DFT results

crystal  symmetry  system  method  remark  result
ordered Ga0.25Al0.75As0.75Sb0.25  P3m1, trigonal  -  r²SCAN  -  cell length a 4.089 Å; c 13.50 Å
FePdMnNi  C2/m, monoclinic  -  GGA-PBEsol  doubtful  cell length a 4.448 Å; cell length b 2.565 Å; c 16.61 Å; D_calc 9.713 g/cm^3; average nearest-neighbor distance 2.477 Å; average nearest-neighbor distance around Fe (CN = 12) 2.507 Å
Cd2Hg2STe3  R3m  -  r²SCAN  -  cell length a 4.538 Å; c 44.27 Å
Sr3RhN3  P63/m, hexagonal  -  r²SCAN  -  cell length a 7.653 Å; c 5.313 Å
ordered In0.5Al0.5P0.75As0.25  Fmm2, orthorhombic  -  r²SCAN  -  cell length a 8.085 Å; cell length b 8.119 Å; c 11.48 Å
V2OF4  P-1, triclinic  Sn_V defect, 1 in 8  HSE  -  cell length a 5.003 Å; cell length b 5.599 Å; c 7.136 Å; average nearest-neighbor distance at the 6-coordinate dopant site 2.360 Å; relative change in volume per atom 7.913 %
BaRhIrSn2  I-4m2, tetragonal  -  r²SCAN  -  cell length a 4.483 Å; c 12.05 Å
La2CuMn3Ge4  P-4m2, tetragonal  -  r²SCAN  -  cell length a 4.229 Å; c 10.91 Å
Co2AuS4  I41/amd, tetragonal  -  GGA-PBEsol  -  cell length a 6.759 Å; c 9.561 Å
3R-ScCuO2  -  Ag_Sc defect, 14.3% Ag  r²SCAN  -  cell length a 3.232 Å; c 17.22 Å; average nearest-neighbor distance at the 6-coordinate dopant site 2.288 Å; relative change in volume per atom 1.203 %
Y2MnPt3Al4  P-4m2, tetragonal  -  r²SCAN  -  cell length a 4.137 Å; c 10.74 Å
In2Al5P2As5  Cm, monoclinic  -  r²SCAN  -  cell length a 17.64 Å; cell length b 4.050 Å; c 9.951 Å
Ir3Cu  C2/m, monoclinic  -  r²SCAN  -  cell length a 8.833 Å; cell length b 2.711 Å; c 4.637 Å
ordered Cs0.5Li0.5Cl  P4/nmm, tetragonal  -  r²SCAN  -  cell length a 4.909 Å; c 9.472 Å
Ca2CoNi3P4  P-4m2  -  r²SCAN  -  cell length a 3.933 Å; c 9.254 Å
IrPtNi3Al5  P4mm  -  r²SCAN  -  cell length a 2.911 Å; c 14.91 Å; D_calc 9.178 g/cm^3; average nearest-neighbor distance 2.525 Å; minimum atomic pair distance r_min 2.486 Å
Y2C3N6  C2/m, monoclinic  -  r²SCAN  -  cell length a 14.29 Å; cell length b 3.775 Å; c 5.225 Å; D_calc 3.529 g/cm^3; average nearest-neighbor distance 1.426 Å; conventional-cell β 95.91 deg
BaNi2As2O8  R-3, rhombohedral  Ge_As defect, 1 in 8  HSE  -  cell length a 4.939 Å; c 24.36 Å; average nearest-neighbor distance at the 4-coordinate dopant site 1.758 Å; relative change in volume per atom 0.344 %
In5S8  I-4m2, tetragonal  -  GGA-PBEsol  -  cell length a 7.534 Å; c 10.69 Å
MgPd2Ga  Fm-3m, cubic  Al_Mg defect, 1 in 8  r²SCAN  -  cell length a 6.193 Å; average nearest-neighbor distance at the 8-coordinate dopant site 2.598 Å; relative change in volume per atom -0.292 %
SrCuMnGe2  I-4m2, tetragonal  -  GGA-PBEsol  -  cell length a 4.203 Å; c 10.44 Å; D_calc 6.326 g/cm^3; average nearest-neighbor distance 2.619 Å; minimum atomic pair distance r_min 2.460 Å
Y2ScInN4  Pmm2  C substituting for N (next to 3 In, 2 Sc and 1 Y), 1 in 16  r²SCAN  -  cell length a 4.776 Å; cell length b 4.810 Å; c 9.400 Å; average nearest-neighbor distance at the 6-coordinate dopant site 2.368 Å; relative change in volume per atom 0.618 %
TiPdSi  Pnma, orthorhombic  Ga_Si defect, 1 in 16  r²SCAN  -  cell length a 6.337 Å; cell length b 3.768 Å; c 7.411 Å; average nearest-neighbor distance at the 9-coordinate dopant site 2.614 Å; relative change in volume per atom 0.345 %
BaCoGe  P4/nmm, tetragonal  -  GGA-PBEsol  -  cell length a 3.991 Å; c 9.719 Å; D_calc 5.770 g/cm^3; average nearest-neighbor distance 2.635 Å; minimum atomic pair distance r_min 2.322 Å